Simulation summary

With PBE, we obtain for tetragonal SrPbSn2O6 (space group #121) (-1% uniaxial strain parallel to [110]) an a of 5.733 Å, a cell parameter along the c axis of 8.405 Å, a ρ_calc of 7.553 g/cc, a mean nearest-neighbour distance of 2.188 Å, a distance from tin to the closest atom in its first coordination shell of 2.067 Å and a d_max from Sn to its first coordination shell of 2.103 Å. With r2SCAN, we obtain for NaMnBi (space group P4/nmm) (+1.5% biaxial strain in the (110) plane) an a of 4.551 Å, a cell parameter along the c axis of 7.746 Å, a ρ_calc of 5.940 g/cc, a mean nearest-neighbour distance of 3.012 Å and a strain perpendicular to the (110) plane of -0.926 %. In the lab, unstrained NaMnBi (P4/nmm) shows a = 4.571, c = 7.743 Å (neutron powder diffraction). Calculations on TaW7 (space group P2/m) (-1.5% uniaxial strain along [001]) with PBEsol yield an a of 2.756 Å, a b-axis length of 8.988 Å, a cell parameter along the c axis of 5.169 Å, a ρ_calc of 19.33 g/cc, a mean nearest-neighbour distance of 2.709 Å and a distance from tantalum to the closest atom in its first coordination shell of 2.711 Å. Calculations on VHfCN (space group P4/mmm) (+2% biaxial strain in the (001) plane) with PBE yield an a of 3.220 Å, a cell parameter along the c axis of 4.290 Å, a ρ_calc of 9.537 g/cc, a mean nearest-neighbour distance of 2.145 Å, a distance from carbon to the closest atom in its first coordination shell of 2.145 Å and a d_max from C to its first coordination shell of 2.277 Å. With rev-vdW-DF2, we obtain for AlB2N3 (space group R-3c) an a of 4.699 Å, a cell parameter along the c axis of 19.42 Å, a ρ_calc of 2.431 g/cc and a mean nearest-neighbour distance of 1.520 Å. With PBE, we obtain for monoclinic Hf2Ta3WC6 (space group #5) (-1% uniaxial strain parallel to [100]) an a of 5.469 Å, a b-axis length of 9.596 Å, a cell parameter along the c axis of 5.533 Å, a ρ_calc of 14.02 g/cc, a mean nearest-neighbour distance of 2.233 Å and a distance from carbon to the closest atom in its first coordination shell of 2.222 Å. With PBEsol, we obtain for monoclinic Ta2TiVC4 (space group #10) (+1% isotropic strain within the (010) plane) an a of 5.343 Å, a b-axis length of 3.059 Å, a cell parameter along the c axis of 5.386 Å, a ρ_calc of 10.19 g/cc, a mean nearest-neighbour distance of 2.163 Å and a distance from tantalum to the closest atom in its first coordination shell of 2.192 Å. Calculations on rhombohedral Cd2GeSiO6 (space group #146) (+2.4% uniaxial strain parallel to [0001]) with r2SCAN yield an a of 4.976 Å, a cell parameter along the c axis of 15.37 Å, a ρ_calc of 6.372 g/cc, a mean nearest-neighbour distance of 1.894 Å, a distance from cadmium to the closest atom in its first coordination shell of 2.192 Å and a d_max from Cd to its first coordination shell of 2.198 Å. Calculations on monoclinic NbVW2 (space group #10) (+2.4% uniaxial strain parallel to [010]) with PBE yield an a of 2.730 Å, a b-axis length of 4.574 Å, a cell parameter along the c axis of 5.211 Å, a ρ_calc of 13.26 g/cc, a mean nearest-neighbour distance of 2.702 Å and a distance from tungsten to the closest atom in its first coordination shell of 2.682 Å. Calculations on trigonal Sn4Ge7Si (space group #156) (-1.6% isotropic strain within the (0001) plane) with LDA yield an a of 4.067 Å, a cell parameter along the c axis of 20.84 Å, a ρ_calc of 5.625 g/cc, a mean nearest-neighbour distance of 2.504 Å, a distance from tin to the closest atom in its first coordination shell of 2.547 Å and a d_max from Sn to its first coordination shell of 2.695 Å. Calculations on TaReS2Se2 (space group P3m1) with PBE+D3(BJ) yield an a of 3.313 Å, a cell parameter along the c axis of 11.96 Å, a ρ_calc of 8.609 g/cc and a mean nearest-neighbour distance of 2.468 Å. With PBE, we obtain for rhombohedral InAlPSb (space group #160) (+2% uniaxial strain parallel to [11-20]) an a of 4.316 Å, a cell parameter along the c axis of 20.93 Å, a ρ_calc of 4.291 g/cc, a mean nearest-neighbour distance of 2.510 Å, a distance from indium to the closest atom in its first coordination shell of 2.624 Å and a d_max from In to its first coordination shell of 2.860 Å.